Task: estimate the HSE result for a Si atom (bonded to 3 O at 1.59 to 1.60 Å and 1 F at 1.61 Å; bonded to the added F; 3.4 Å into the amorphous SiO2 from the interface) at an O vacancy with added 2 F (charge 0; 1.8 Å into the amorphous SiO2 from the interface) in a stack of a-SiO₂ on a-InGaZnO₄ (model 2) (remark: one small model of the interface).
Answer: IAO partial charge on Si in the ground state 1.89 e

Q: What does HSE give for a Si atom (bonded to 1 O at 1.61 Å and 3 Si at 2.33 Å; bonded to the added O; 6.4 Å into the Si from the interface) at interstitial O (charge 0; 7.9 Å into the Si from the interface) in a stack of Si(110)–SiO₂ interface (remark: one small model of the interface)?
A: The IAO partial charge on Si in the ground state is 0.57 e.